{"formula": "gas-phase dissociative electron attachment e⁻ + InMe(OH2) → In(OH2)⁻ (as loosely held pieces) + CH3", "xc": "ωB97M-V//ωB97X-D3(BJ)", "remark": "not checked against measurements", "reaction threshold energy from thermochemistry at 0 K [eV]": 1.89}
{"formula": "hydrogen interstitial in a-InGaZnO4", "case": "mean over sites, E_F = E_c, versus ½H2", "xc": "r²SCAN", "remark": "a learned potential made the glass; not checked against measurements", "ΔE_f (charge +1) [eV]": -0.87, "defect formation energy for q = -1, with only the hydride counted at q = -1 [eV]": 1.23}